zircon-type ScVO4 [I4_1/amd, no. 141], (110) biaxial strain, ε = +3% by PBEsol => strain energy 13.09 meV/atom, average in-plane normal stress (+ tensile, − compressive) 5.977 GPa
Ru, (0001) biaxial strain, ε = -1.6% by CHGNet 0.3.0 (machine-learned potential) => strain energy 6.935 meV/atom, average in-plane normal stress (+ tensile, − compressive) -5.000 GPa
Y6CP2S3 [C2/m, no. 12], +1.5% shear deformation between [100] and [010] by MACE-MPA-0 (machine-learned potential) => strain energy 0.735 meV/atom, τ_shear 0.743 GPa
TiSe5 [Cmcm, no. 63], (010) biaxial strain, ε = +2.4% by r2SCAN+D3(BJ) => strain energy 10.84 meV/atom, average in-plane normal stress (+ tensile, − compressive) 2.978 GPa
Ca2TeF2 [P-3m1, no. 164], (11-20) in-plane biaxial strain of -1.5%, no out-of-plane cell relaxation by LDA => strain energy 4.535 meV/atom, average in-plane normal stress (+ tensile, − compressive) -2.517 GPa
PbTaNbV2O11 [R3m, no. 160], (0001) in-plane biaxial strain of +2%, no out-of-plane cell relaxation by PET-MAD-S 1.6 (machine-learned potential) => strain energy 7.360 meV/atom, average in-plane normal stress (+ tensile, − compressive) 3.794 GPa
In2CS [I-42d], +4.5% uniaxial strain along [110], other dimensions held by MACE-MPA-0 (machine-learned potential) => strain energy 11.16 meV/atom, applied uniaxial stress (σ > 0 for tension) 3.591 GPa
CoB [I4_1/amd, no. 141], (001) biaxial strain, ε = -0.5% by MACE-MPA-0 (machine-learned potential) => strain energy 0.521 meV/atom, average in-plane normal stress (+ tensile, − compressive) -2.128 GPa
GaIn4As2Sb3 [I-4m2], +2% uniaxial strain along [100] by r2SCAN => strain energy 2.460 meV/atom, applied uniaxial stress (σ > 0 for tension) 1.299 GPa
Rh, +2.4% [111] uniaxial strain by GFN1-xTB (tight binding) => strain energy 6.473 meV/atom, applied uniaxial stress (σ > 0 for tension) 5.333 GPa
MgAl2O4 spinel [Fd-3m, no. 227], +0.75% [111] uniaxial strain by MACE-MPA-0 (machine-learned potential) => strain energy 0.571 meV/atom, applied uniaxial stress (σ > 0 for tension) 2.508 GPa
rock-salt YN [Fm-3m, no. 225], (111) biaxial strain, ε = -1% by BEEF-vdW => strain energy 3.508 meV/atom, average in-plane normal stress (+ tensile, − compressive) -3.746 GPa
ordered GaAs0.375Sb0.625 [P3m1, no. 156], +2.25% shear deformation between [11-20] and [1-100] by SevenNet-0 (machine-learned potential) => strain energy 0.764 meV/atom, τ_shear 0.394 GPa
Zr2TiMoN4 [P2/m, no. 10], (100) biaxial strain, ε = +3% by PET-MAD-S 1.6 (machine-learned potential) => strain energy 21.34 meV/atom, average in-plane normal stress (+ tensile, − compressive) 10.55 GPa
ScHfIrCo [F-43m], -2% biaxial strain in the (110) plane by MACE-MPA-0 (machine-learned potential) => strain energy 10.75 meV/atom, average in-plane normal stress (+ tensile, − compressive) -5.421 GPa
FePtNi14 [Amm2, no. 38], (100) biaxial strain, ε = -0.75% by MACE-MPA-0 (machine-learned potential) => strain energy 1.809 meV/atom, average in-plane normal stress (+ tensile, − compressive) -3.481 GPa
TiMnSb [P4/nmm, no. 129], +3.38% shear deformation between [001] and [100] by SevenNet-l3i5 (machine-learned potential) => strain energy 0.633 meV/atom, τ_shear 0.347 GPa
CuAgBiF8 [Cm, no. 8], -1.5% [100] uniaxial strain by SevenNet-l3i5 (machine-learned potential) => strain energy 0.214 meV/atom, applied uniaxial stress (σ > 0 for tension) -0.296 GPa
CaCuFeGe2 [I-4m2, no. 119], (001) biaxial strain, ε = -2.4% by r2SCAN (remark: not the ground state; doubtful) => strain energy 7.322 meV/atom, average in-plane normal stress (+ tensile, − compressive) -2.782 GPa
87R-SiC, (11-20) in-plane biaxial strain of +2.4%, no out-of-plane cell relaxation by PET-OMat-S+D3(BJ) (machine-learned potential) => strain energy 20.30 meV/atom, average in-plane normal stress (+ tensile, − compressive) 12.54 GPa
Sr2RuFeO6 [C2/m, no. 12], +1% [100] uniaxial strain by PET-OMat-S (machine-learned potential) => strain energy 0.780 meV/atom, applied uniaxial stress (σ > 0 for tension) 1.984 GPa
CsBi4Te6 [C2/m, no. 12], (100) biaxial strain, ε = -1% by PBEsol => strain energy 1.731 meV/atom, average in-plane normal stress (+ tensile, − compressive) -0.755 GPa
ordered Sr0.75Ca0.25O3 [C2, no. 5], +3.6% shear deformation between [010] and [001] by SevenNet-l3i5 (machine-learned potential) (remark: doubtful: it relaxed to a cell whose proportions differ from the given one's by over 8%) => strain energy 1.307 meV/atom, τ_shear 0.799 GPa
ordered Ta0.2Nb0.8Ru [P2/m, no. 10], +1.6% [001] uniaxial strain by r2SCAN (remark: doubtful) => strain energy 2.648 meV/atom